Calculated properties

With r2SCAN+rVV10, we obtain for tricarbonyl(trimethylenemethane)ruthenium adsorbed on a full inhibitor layer of 3-hexyne (bound by hexyne + H* → C6H11*; 2.8 per nm²), less one molecule per cell, on wurtzite CoO(0001) with 5.7 bridging OH per nm² (a model of cobalt's native oxide) (1.40 nm² cell) a shortest O–H distance between the molecule and the surface (O in the molecule, H in the surface) of 2.21 Å, a height of the precursor's Ru relative to the undisturbed layer's topmost non-H atom of -0.5 Å and a Bader charge of the adsorbate of -0.03 e. Calculations on H2O adsorbed on a full inhibitor layer of butyltrihydroxysilane (bound by Si(nBu)(OH)3 + H* → SiC4H11O2* + H2O; 2.8 per nm²) on amorphous SiO2 with 4.1 OH/nm² (A = 1.45 nm² per cell) with r2SCAN+rVV10 (remark: one patch of a glass that a learned potential made; the slab has a lower form) yield a shortest O–H distance between the molecule and the surface (O in the molecule, H in the surface) of 1.70 Å, a shortest H–O distance between the molecule and the surface (H in the molecule, O in the surface) of 1.98 Å and a Bader charge of the adsorbate of 0.01 e. Calculations on tetraisopropoxohafnium adsorbed on a full inhibitor layer of bis(dimethylamino)dimethylsilane (bound by SiMe2(NMe2)2 + H* → SiC4H12N* + C2H7N; 1.7 per nm²), less one molecule per cell, on amorphous HfO2 with 6.7 OH/nm² (A = 1.19 nm² per cell) with r2SCAN+rVV10 (remark: crowded by its periodic images; one patch of a glass that a learned potential made) yield a shortest O–H distance between the molecule and the surface (O in the molecule, H in the surface) of 1.72 Å, a shortest Hf–O distance between the molecule and the surface (Hf in the molecule, O in the surface) of 2.29 Å, a height of the precursor's Hf relative to the undisturbed layer's topmost non-H atom of -2.1 Å and a Bader charge of the adsorbate of 0.01 e. With r2SCAN+rVV10, we obtain for bis(acetylacetonato)dioxomolybdenum adsorbed on a full inhibitor layer of bis(dimethylamino)dimethylsilane (bound by SiMe2(NMe2)2 + H* → SiC4H12N* + C2H7N; 1.8 per nm²) on amorphous Al2O3 with 7.2 OH per nm² (1.11 nm² cell) (remark: crowded by its periodic images; one patch of a glass that a learned potential made; the slab has a lower form) a shortest O–H distance between the molecule and the surface (O in the molecule, H in the surface) of 2.15 Å, a height of the precursor's Mo relative to the undisturbed layer's topmost non-H atom of 1.2 Å and a Bader charge of the adsorbate of -0.03 e. With r2SCAN+rVV10, we obtain for bis(1-dimethylamino-2-propoxo)nickel adsorbed on amorphous Si3N4 with surface densities of 4.3 NH2 and 4.3 NH per nm² (A = 2.33 nm² per cell) (remark: a lower, reacted state exists; one patch of a glass that a learned potential made; the slab has a lower form) a shortest O–H distance between the molecule and the surface (O in the molecule, H in the surface) of 2.08 Å and a Bader charge of the adsorbate of 0.02 e. Calculations on dicarbonyl(methylcyclopentadienyl)(nitrosyl)molybdenum adsorbed on amorphous Ta2O5 with 4.7 OH/nm² (A = 1.27 nm² per cell) with r2SCAN+rVV10 (remark: one patch of a glass that a learned potential made; the slab has a lower form) yield a shortest O–H distance between the molecule and the surface (O in the molecule, H in the surface) of 1.88 Å and a Bader charge of the adsorbate of 0.04 e.